Fe2Ir3Zn (P4/mmm), (101) surface, 10.4 Å film
functional: r²SCAN
density of states within about 0.2 eV of the Fermi level: 0.940 states/eV per atom
spin polarisation near the Fermi level: 4.77 %
largest spin moment on one atom: 3.127 μB

(100)-oriented CrB-type VB surface (Cmcm), 6.0 Å film
functional: SCAN+rVV10
work function: 4.31 eV

FeSi-type RuSi (P213), Mo substituting for Si, 1 in 16
functional: r²SCAN
substitution energy: 2.28 eV

Zr2Si (I4/mmm), (100) surface, 7.7 Å film
functional: r²SCAN
density of states within about 0.2 eV of the Fermi level: 1.106 states/eV per atom

Al₃Ga₄AsSb₆ (P1), neutral arsenic-on-aluminum antisite defect (site 1 of 3), 42-atom cell
functional: r²SCAN
calculated gap between filled and empty levels: 0.000 eV

CuYSi (P-6m2)
functional: TM
remark: doubtful: it includes the strain energy of another functional's geometry
formation energy: -0.69 eV/atom

USb₂O₆ (C2/m)
functional: PBEsol+D3(BJ)-ATM+SOC
calculated smallest direct gap: 1.121 eV

Al₃MoSc₄ (I4/mmm), neutral scandium-on-aluminum antisite defect (8-fold site), 32-atom cell
functional: PBEsol
density of states within about 0.4 eV of the Fermi level: 0.658 states/eV per atom

GeSeTe (P3m1)
functional: r²SCAN+rVV10
density of states within about 0.2 eV of the Fermi level: 0.497 states/eV per atom
mean Fermi velocity: 5.724 10⁵ m/s

SnInSc₄C₂ (P-6m2), niobium atom occupying a scandium lattice site (site 1 of 2), 1 in 16
functional: r²SCAN
substitution energy: 0.27 eV

In₃CuPd₄ (P4/mmm), cadmium atom occupying a palladium lattice site (8-fold site), 1 in 16
functional: PET-OMat-S (machine-learned potential)
substitution energy: 1.48 eV

CdHg4SeTe4 (Imm2), (010) surface, 6.8 Å film
functional: PBEsol
ionization potential: 4.91 eV

Sr2SiGeF2 (Cm)
functional: r²SCAN
hole mass (harmonic mean over directions): 1.021 m_e
energy of mixing from SrGeF and SrSiF in the R-3m structure: 4.537 meV/atom

NiNaAsO₄ (R-3), hydrogen atom occupying an oxygen lattice site (3-fold site), 1 in 24
functional: r²SCAN
net spin moment of the cell: 11 μB
largest spin moment on one atom: 1.687 μB

InNi₄Y (F-43m), neutral missing yttrium atom, 24-atom cell
functional: PBEsol
density of states within about 0.4 eV of the Fermi level: 0.910 states/eV per atom

hexagonal HgO, gallium atom occupying a mercury lattice site, 1 in 12
functional: r²SCAN+D3(BJ)
lattice constant a: 3.501 Å
lattice constant c: 8.649 Å
mean distance from the doped site to its 2 nearest neighbours: 1.847 Å
change in volume per atom: -3.779 %

AlAgY (P31m), nickel atom occupying a silver lattice site (next to 6 Al and 3 Y), 1 in 9
functional: LDA
remark: doubtful: it includes the strain energy of another functional's geometry
substitution energy: -0.47 eV

AgAuMgBa (R3m)
functional: LDA
density of states within about 0.2 eV of the Fermi level: 0.497 states/eV per atom
mean Fermi velocity: 6.197 10⁵ m/s

AgCoHf₄ (P4/mmm), copper atom occupying a silver lattice site, 1 in 4
functional: r²SCAN
lattice constant a: 3.179 Å
lattice constant c: 11.22 Å
mean distance from the doped site to its 12 nearest neighbours: 3.019 Å
change in volume per atom: -1.163 %

(001)-oriented InAgSr₃ surface (Cmcm), 5.6 Å film
functional: HSE06
calculated band gap: 0.00 eV

(010)-oriented Ga₂S₃ surface (Cm), 5.5 Å film
functional: PBEsol
mean distance to the nearest neighbour: 2.185 Å
distance between the film's outermost nuclei: 6.009 Å
shortest distance between two atoms: 2.122 Å

Pd₂LaMg₁₀ (P-1), neutral magnesium-on-palladium antisite defect, 26-atom cell
functional: HSE06
density of states within about 0.4 eV of the Fermi level: 0.432 states/eV per atom

Nb₄BaO₆ (P4/mmm), strontium atom occupying a barium lattice site, 1 in 4
functional: PBEsol
density of states within about 0.4 eV of the Fermi level: 0.270 states/eV per atom

PbSnLiCl₅ (P1)
functional: LDA
calculated band gap: 2.62 eV